Calculated properties

When the band of the Zr-N stretch of N bonded to two C and Zr (mixed with the skeletal bend at N bonded to two C and Zr; the lower in wavenumber of 2 such; one mode per cell) at the reacting site after the step O-SiMe3* + ZrCp(NMe2)3 → O-Zr(C5H5)(NMe2)2* + SiMe3(NMe2) (earlier: SiMe3(NMe2) binds at O-H and loses NMe2 as HNMe2) on OH-terminated α-cristobalite SiO2(101) with 4.9 single Si-OH groups per nm² (1.6 nm² cell) is calculated with r2SCAN+rVV10 (remark: the product may have lower forms), the mean bond distance of the stretching bonds is 2.129 Å, the Cartesian harmonic force constant k coupling the two atoms along their bond is 10.9 eV/Å² and the portion of the band attributable to the stated motion is 39 %.